DFT results

tetragonal Al₂PSb (space group P4̄m2), under 4 GPa pressure | PBE+D3 | electron effective mass 0.25 m_e
hexagonal LiBaAs (space group P6̄m2), under 1.5 GPa pressure | DFT (r2SCAN) | electron effective mass 0.20 m_e
rhombohedral NaLiN₂O₆ (space group R3̄) | DFT-PBE | electron effective mass 2.86 m_e
MgZnO2 (space group P-4m2), -2% biaxial strain in the (100) plane | DFT-PBEsol | electron effective mass 0.27 m_e